Computed values

compound; space group; system; functional; remark; result
In₃NPAs; #156; (112̄0) slab, 6.0 Å thick layer; PBEsol; -; ionisation energy 5.0 eV
trigonal Te; -; Cl at a substitutional site (Cl_Te), on 1 of 27 sublattice sites; PBE+D3(BJ); -; ΔE_sub -0.2 eV
SnGeSi4N8; Pm; neutral Si vacancy (site 3 of 4), 28-atom cell; GFN1-xTB (tight binding); -; computed energy gap between occupied and unoccupied states 0.549 eV
InGaAl2O6; R3; neutral Al-on-Ga antisite, 40-atom cell, from the pure elements; PBEsol; -; ΔE_f -2.9 eV
MnP-type CrP; -; -; PBEsol; -; density of states within about 0.2 eV of the Fermi energy 0.817 states/eV per atom
PtNiGeSi; Pmn21; (100) surface, 7.1 Å film; r2SCAN; -; vacuum work function 4.8 eV
ferroelectric LiTaO₃; -; neutral antisite Ta on the Li sublattice (Ta_Li), simulation box of 40 atoms; PBEsol; -; M_tot per cell 1.998 μ_B
ordered YbSe₀.₂₅S₀.₇₅; #221; -; r2SCAN; -; K_0 64 GPa
1T-RhTe2; P-3m1; -; PBE; doubtful: it includes the strain energy of another functional's geometry; E_form -0.4 eV per atom
TaNbN2; P-6m2; Bi substituting for Nb (site 1 of 2), 1 in 12; LDA; doubtful: it includes the strain energy of another functional's geometry; ΔE_sub 7.4 eV
YSc₅N₆; #12; (100) slab, 4.9 Å thick layer; PET-OMAD-S (machine-learned potential); -; surface formation energy 3.2 J/m^2
Co₂Al₅; #12; (001) slab, 11.9 Å thick layer; PBE; -; density of states within about 0.2 eV of the Fermi energy 0.484 states/eV per atom
chalcopyrite CdGeAs₂; -; (110) slab, 8.4 Å thick layer; PBEsol; -; CBM depth below vacuum 4.4 eV
ordered Ta₃Sn₀.₅Ge₀.₅; #200; As substituting for Ge (As_Ge), on 1 of 4 sublattice sites; LDA; doubtful; density of states within about 0.4 eV of the Fermi energy 0.837 states/eV per atom
AlGa₂P₃O₁₂; #5; -; PBEsol; doubtful: it includes the strain energy of another functional's geometry; E_form -2.3 eV per atom
InGa₂AlP₄; #38; neutral antisite P on the In sublattice (P_In), 32-site supercell, all Δμ = 0 relative to the elemental phases; LDA; doubtful: it includes the strain energy of another functional's geometry; ΔE_f 2.2 eV
NiCu; #12; (001) slab, 16.8 Å thick layer; LDA; -; surface formation energy 2.4 J/m^2
In₂GeSiO₇; #8; -; MACE-MPA-0 (machine-learned potential); -; K_0 129 GPa
CaC2-I; I4/mmm; (110) surface, 8.1 Å film; HSE06@PBE; -; computed band gap E_g 2.9 eV
FeSO4F; C2/c; -; PBE; not the ground state; magnetic moment per atom 0.7 μB/atom
Ti₂ZrSSe₅; #156; neutral antisite S on the Se sublattice (S_Se) (site 4 of 5), 36-site supercell, all Δμ = 0 relative to the elemental phases; LDA; doubtful: it includes the strain energy of another functional's geometry; ΔE_f -0.5 eV
Cu6Te2SSe3; P3m1; -; PBE+D3(BJ); -; atomic volume 21 Å³ per atom
delta-MoN; #186; Nb substituting for Mo (Nb_Mo) (site 1 of 2), on 1 of 16 sublattice sites; PBEsol; -; ΔE_sub -1.2 eV
Ga2Al2N2AsP; P2; Sb substituting for P, 1 in 4; r2SCAN; -; "lattice parameter a 5.037 Å; lattice constant b 5.020 Å; c-axis lattice parameter 5.052 Å; ⟨d⟩ from the doped site to its 4 NNs 2.509 Å; lattice volume change on a per-atom basis 2.485 %"
VAlO3; R-3; -; AM05; doubtful; "density of states within about 0.4 eV of the Fermi energy 0.390 states/eV per atom; spin polarization near the Fermi level 85.52 %"
Pb₂CuTeO₆; #87; P substituting for O (P_O) (1-fold site), on 1 of 30 sublattice sites; PBEsol; -; "M_tot per cell 5.966 μ_B; maximum local spin moment 0.536 μ_B"
PdFe; #166; (112̄0) slab, 5.4 Å thick layer; PBE; -; magnetic moment per atom 1.7 μB/atom
Ti8C5; R-3m; P substituting for C (site 3 of 3), 20% P; r2SCAN; -; density of states within about 0.4 eV of the Fermi energy 0.448 states/eV per atom
Ag₅PS₄; #36; -; LDA; -; orientationally averaged effective hole mass (harmonic average) 0.694 m_0
ordered Hf₀.₅Ti₀.₅O₂; #31; (100) slab, 7.8 Å thick layer; TPSS; -; computed lowest direct band-gap energy E_dir 4.060 eV
Zn₃S₂Se; #160; neutral antisite S on the Se sublattice (S_Se), simulation box of 24 atoms; PBE0@PBE; -; "computed largest E_g near the Fermi energy 3.621 eV; computed energy gap between occupied and unoccupied states 3.621 eV"
InAl₂As₃; #156; (112̄0) slab, 8.2 Å thick layer; PBEsol; -; computed lowest direct band-gap energy E_dir 1.377 eV